- a-InGaZnO4 model prepared by cooling at 3 K/ps, In atom (bonded to 5 O; to 6 O without the defect; 3.60 Å from the defect) at interstitial H (charge -1; as a hydroxyl; nearest metals Ga at 2.4 Å, Ga at 2.5 Å, Zn at 2.5 Å, Ga at 2.8 Å and In at 2.8 Å): LAK on r²SCAN geometries (remark: such values missed their lab check, which had only other elements; a learned potential made the glass; the structure isn't a minimum in HSE06; metals trap two of the electrons, and in HSE06 such forms are almost never as stable as charge +1; includes a lasting rearrangement of the glass; the sign means little, as η is near 1) quadrupole coupling C_Q of ¹¹⁵In -146 MHz
- gas-phase dissociative ionization e⁻ + SnMe3(Me-amd) → SnMe3 + Me-amd⁺ (rearranged) + 2 e⁻, Me-amd: N,N'-dimethylacetamidinato: ωB97M-V//ωB97X-D3(BJ) (remark: not checked against measurements) thermochemical threshold energy at 0 K 11.32 eV
- bare Ru(0001) versus methylated amorphous SiO2 (a model of SiOCH), with 2.8 Si-CH3 and 1.4 OH per nm², initial uptake of tricarbonyl(trimethylenemethane)ruthenium after the inhibitor aniline (100 Pa; a layer with a one-molecule gap in each cell wherever it stays), precursor at 10 Pa: transition-state theory on optB88-vdW//r²SCAN+rVV10 (no better than guessing on published processes) (remark: r2SCAN+rVV10 missed its lab check on sticking probabilities; first steps on ideal surfaces, not a film's selectivity; one patch of a glass that a learned potential made; the limits are for a further step that takes 1 s or no time; the slab may have a lower form; this approach missed its lab check on selectivity; uptake on Ru(0001) may be too high; uptake on SiOCH is rough) lower limit of log10 of the uptake rate on Ru(0001) over that on SiOCH (250 °C) 7.5, lower limit of log10 of the uptake rate on Ru(0001) over that on SiOCH (350 °C) 7.0, upper limit of log10 of the uptake rate on Ru(0001) over that on SiOCH (250 °C) 9.1, upper limit of log10 of the uptake rate on Ru(0001) over that on SiOCH (350 °C) 10.5
- WSi2 [I4/mmm, No. 139], Co substituting for W at the (110) stacking fault, with a shift of 1/4[1-11]: DFT-r2SCAN Bader charge of Co (on the site nearest the fault plane) -0.23 e, distance from Co to its nearest atom (on the site nearest the fault plane) 2.348 Å, Bader charge of Co (far from the fault) 0.01 e, distance from Co to its nearest atom (far from the fault) 2.584 Å, relaxation volume (far from the fault) -2.8 Å³
- gas-phase bond cleavage in SbOF⁻ yielding SbF + O⁻: ωB97M-V//ωB97X-D3(BJ) (remark: not checked against measurements) dissociation energy at 0 K 4.79 eV
- diamond cubic Si [Fd-3m, No. 227], (C_Si + N_i) complex, charge 0, spin 1/2, about C1 symmetry, nucleus: Si with 1 N at 1.79 Å and 3 Si at 2.33 to 2.45 Å, 3.05 Å from the atom with the most spin: DFT-HSE06 (remark: the isotropic part lacks core polarization) isotropic ²⁹Si hyperfine coupling a -52.6 MHz, axial ²⁹Si hyperfine coupling b (A∥ = a + 2b) -1.74 MHz
- gas-phase reaction Si(CH3)3(N(CH3)2) + cyclo[CH2SiH2CH2SiH2] → Si(CH3)3(CH2SiH2CH2SiH2N(CH3)2), second reactant: a molecular model of a carbosilane ring of two Si; surface modeled: a low-k organosilicate: PW6B95-D3(BJ)//ωB97X-D3(BJ) (remark: not checked against measurements) reaction enthalpy at 298 K -89.7 kJ/mol
- cubic Sc2O3 [Ia-3], interstitial Cu, in the lowest form on its migration path: DFT-PBEsol (remark: a rival form or path lies close; not checked against measurements) lowest principal value of the elastic dipole (positive if it expands the crystal) (charge +1, Fermi level at the valence band top) 6.5 eV, middle principal value of the elastic dipole (positive if it expands the crystal) (charge +1, Fermi level at the valence band top) 9.2 eV, highest principal value of the elastic dipole (positive if it expands the crystal) (charge +1, Fermi level at the valence band top) 9.2 eV
- amorphous In-Ga-O with In:Ga = 3:1, In atom (bonded to 5 O; 3.69 Å from the defect) at an O vacancy (charge +2; the missing O was bonded to 2 In and 2 Ga; nearest metals In at 2.2 Å, Ga at 2.4 Å, In at 2.5 Å, Ga at 2.6 Å and Ga at 3.4 Å): DFT-r2SCAN (remark: not checked against measurements; a learned potential made the glass; includes a lasting rearrangement of the glass; without the cell's charged background, about 0.2 eV higher per unit of positive charge; with the core hole its sign may differ) initial-state In 1s binding-energy shift (relative to its element's mean in the defect-free film) -0.22 eV, initial-state In 1s binding-energy shift (relative to the same atom without the defect) -0.13 eV
- coherently strained Ta film on a WS2 monolayer: rev-vdW-DF2 (remark: the same calculation in r2SCAN+rVV10 missed its lab check on wetting) energy per atom to add monolayer 1 from the unstrained bulk metal (negative if it wets) 2.22 eV, energy per atom to add monolayer 2 from the unstrained bulk metal -0.11 eV, energy per atom to add monolayer 3 from the unstrained bulk metal 0.14 eV, change in surface energy from the first monolayer, against the bulk metal 4.08 J/m², binding energy per atom of the first monolayer against free atoms (positive if bound) 6.03 eV
- Mo2N [I41/amd, No. 141], vacancy-mediated Cu diffusion, on Mo's site, paired with a vacancy of Mo: PBEsol on r²SCAN geometries (remark: the same calculation in r2SCAN missed its lab check; the host's order may not be its lowest; the perfect host can distort, which makes this less sure; may not be converged with the cell's size) activation energy of diffusion at a fixed vacancy concentration 2.82 eV
- reaction Rh(C2H4)2(Cp)* + O* → Rh(C2H4)2* + cyclo[CH(O)CHCHCHCH]* on Rh(211): rev-vdW-DF2 (remark: this method puts whole depositions too far uphill; a pose with a barely broken bond is lower) reaction energy (each species adsorbed separately) -0.73 eV
- reaction Ta(Cp)* → Ta* + (Cp)* on Si-terminated TaSi2(10-12): rev-vdW-DF2 (remark: this method puts whole depositions too far uphill) reaction energy (each species adsorbed separately) 2.52 eV
- electron-impact dissociative attachment of BaCl2 gas forming BaCl and Cl⁻: ωB97M-V//ωB97X-D3(BJ) (remark: not checked against measurements) thermochemical threshold energy at 0 K 1.50 eV
- gas-phase dissociative electron attachment e⁻ + tfac → CH3C(O)CHCO⁻ + CF3, parent molecule: the neutral radical of the trifluoroacetylacetonato ligand: B2GP-PLYP-D3(BJ)//ωB97X-D3(BJ) (remark: not checked against measurements) thermochemical threshold energy at 0 K 0.27 eV
- polar orthorhombic (Pca21) HfO2 with Ti on 18.8% of the cation sites, stress-free, one quasi-random Hf26Ti6O64 cell: r²SCAN+rVV10 mean static permittivity (at fixed strain) 27.3, static permittivity along the long axis a (at fixed strain) 23.1, static permittivity along b (at fixed strain) 30.4, static permittivity along the polar axis c (at fixed strain) 28.4
- gas-phase dissociation mmp → CH3OCH2C(CH3)2 + O, parent molecule: 1-methoxy-2-methyl-2-propoxyl radical: CCSD(T)//ωB97X-D3(BJ) (remark: not checked against measurements) bond dissociation energy at 0 K 3.94 eV
- gaseous Si(CH3)4: ωB97X-D3(BJ) dipole moment 0.00 D
- HfZrO4 [P21], C on Zr's site, an ordered alloy, with the pure elements as reservoirs: r²SCAN with HSE06 band edges (remark: not checked against measurements) formation energy with Fermi level in mid gap 9.27 eV, most stable charge with Fermi level in mid gap 0.00 e
- NbHF4···SiH3SiH2F product complex formed by gas-phase ligand exchange between NbF5 and Si2H6, singlet: ωB97X-D3(BJ) Nb-F distance (bond that the reaction breaks) 2.36 Å, Nb-F Mayer bond order (bond that the reaction breaks) 0.18, Si-H distance (bond that the reaction breaks) 2.60 Å, Si-H Mayer bond order (bond that the reaction breaks) 0.00, Nb-H distance (bond that the reaction forms) 1.75 Å, Nb-H Mayer bond order (bond that the reaction forms) 0.93
- ZrO2:Sm (6.25 cat%) in the monoclinic P21/c phase with compensating V_O on 1.56% of sites, stress-free, one quasi-random Zr30Sm2O63 cell: r²SCAN+rVV10 mean Born effective charge of Sm 4.03 e, mean Born effective charge of Zr 5.27 e, mean Born effective charge of O -2.64 e
- *CH3C(CH3)OH → *CH3C(CH3)O + *H over Cu(111): r²SCAN+rVV10//rev-vdW-DF2 (remark: the same calculation in rev-vdW-DF2 missed its lab check) activation barrier from the adsorbed reactant 0.59 eV
- Ti_Si defect 2.1 Å beneath the Sc-terminated (010) surface of ScSi, axes c < a < b, Ti relaxes off the site: RPBE on rescaled rev-vdW-DF2 geometries (remark: the same calculation in rev-vdW-DF2 missed its lab check on pure metals; a host atom moved far off its site; reference state: run without spin, though it may be magnetic) segregation energy (from the like site 5.4 Å deep, negative if this site is favored) -0.23 eV
- amorphous In-Zn-O with In:Zn = 1:2, In atom (with a share of the trapped electrons; neighbours O at 2.09, 2.30 and 2.31 Å; nearest metal Zn at 2.66 Å; 1.48 Å from the defect) at an O vacancy (charge 0; the missing O was bonded to 2 In and 2 Zn; nearest metals In at 1.5 Å, Zn at 1.9 Å, In at 2.6 Å, Zn at 3.0 Å and Zn at 3.0 Å): HSE06 ΔSCF on r²SCAN geometries (remark: not checked against measurements; a learned potential made the glass) core-level In 3d binding-energy shift (relative to its element's mean in the defect-free film) 0.13 eV
- bare Ru(0001) surface, band of the in-plane vibration of H bonded to three Ru (the lower in wavenumber of 2 such; one mode per cell) at the reacting site before the step NMe2* + H* → HNMe2 (earlier: HNMe2 dissociates at a bond to H), 1.0 nm² cell: rev-vdW-DF2 (remark: not checked against measurements) infrared intensity (per cell, field normal to the surface) 0.0 km/mol
- adsorbate-free Mo(110) against non-crystalline Si3N4 with 4.3 NH2 and 4.3 NH per square nanometre, initial uptake of MoCl5 after the inhibitor 1-hexyne (100 Pa; a layer with a one-molecule gap in each cell wherever it stays), precursor at 10 Pa: transition-state theory on optB88-vdW//r²SCAN+rVV10 (no better than guessing on published processes) (remark: r2SCAN+rVV10 missed its lab check on sticking probabilities; first steps on ideal surfaces, not a film's selectivity; one patch of a glass that a learned potential made; the limits are for a further step that takes 1 s or no time; the slab has a lower form; this approach missed its lab check on selectivity; uptake on Mo(110) is rough; uptake on Si3N4 may be too high) lower limit of log10 of the uptake rate on Mo(110) over that on Si3N4 (250 °C) -2.3, lower limit of log10 of the uptake rate on Mo(110) over that on Si3N4 (400 °C) -5.8, lower limit of log10 of the uptake rate on Mo(110) over that on Si3N4 (550 °C) -7.6, upper limit of log10 of the uptake rate on Mo(110) over that on Si3N4 (250 °C) -0.4, upper limit of log10 of the uptake rate on Mo(110) over that on Si3N4 (400 °C) -1.2, upper limit of log10 of the uptake rate on Mo(110) over that on Si3N4 (550 °C) -1.4
- gas-phase ion-pair formation e⁻ + AlMe3(OMe2) → AlMe2(OMe2)⁺ + CH3⁻ + e⁻: ωB97M-V//ωB97X-D3(BJ) (remark: not checked against measurements) thermochemical threshold energy at 0 K 8.27 eV
- Zn dissolved interstitially in amorphous silicon nitride SiN:H with 20% H, Fermi level at mid-gap: HSE06 on r²SCAN geometries (remark: not checked against measurements; the glass is a bond-switching model; no lower charge was tried; the guest binds to a flaw of the glass in some cells) most stable charge state 0.00 e
- Hf0.5Zr0.5O2:(Al,Ta) in the polar Pca2₁ phase, on 6.25% and 6.25% of cation sites respectively, (001) film at -2% biaxial strain, one quasi-random Hf14Zr14Al2Ta2O64 cell: r²SCAN+rVV10 effective coordination number of Ta 6.6, mean bond length of Ta 2.030 Å, effective coordination number of O 3.3, mean bond length of O 2.096 Å
- dissociative ionization of gaseous BrCN into CN + Br⁺ + 2 e⁻ by electron impact, parent molecule: cyanogen bromide: ωB97M-V//ωB97X-D3(BJ) thermochemical threshold energy at 0 K 15.66 eV
- monoclinic HfO2 [P21/c, No. 14], point defect Ir_i, charge -1: DFT-r2SCAN Bader charge of Hf (one atom 2.8 Å from the defect's centre) 2.58 e, Bader charge of O (mean over 2 atoms 2.9 Å from the defect's centre, the lower in value of 2 sorts there) -1.33 e, Bader charge of O (one atom 2.9 Å from the defect's centre, the higher in value of 2 sorts there) -1.29 e, Bader charge of Hf (one atom 2.9 Å from the defect's centre) 2.61 e, Bader charge of O (one atom 3.0 Å from the defect's centre) -1.35 e, Bader charge of O (one atom 3.1 Å from the defect's centre) -1.30 e
- electron-impact dissociative attachment of N2O gas forming N2 and O⁻, parent molecule: nitrous oxide: CCSD(T)//ωB97X-D3(BJ) (remark: not checked against measurements) thermochemical threshold energy at 0 K 0.18 eV